Simulation summary

We ran r2SCAN+rVV10 on Zn/Mo co-doped zinc-blende GaN (25% Zn and 8.33% Mo, as fractions of cation sites) (stress-free, one quasi-random Ga32Zn12Mo4N48 cell) and found that its effective coordination number of N is 3.8 and its mean bond length of N is 1.951 Å.